- BiYZr (P4/nmm): DFT-PBEsol compression modulus 82 GPa